Simulation summary

Compound & System & Method & C-C distance in the transition state (breaking bond) [Å] & Magnitude of the transition state's imaginary frequency (rigid slab) [cm-1] & Net Bader charge on the adsorbate in the transition state [e] & Zero-point correction to the forward barrier [eV] \\
\hline
the reaction CHC* → CH* + C* on Ir(111) precovered with 5.8 N per nm² & 1.03 nm² cell & rev-vdW-DF2 & 1.99 & 516 & -0.52 & -0.05 \\
the reaction CCHCHC(O)CCHCHC* → CCHCHCO* + CCHCHC* on Pt(111) & - & rev-vdW-DF2 & 1.97 & 451 & -0.60 & -0.06 \\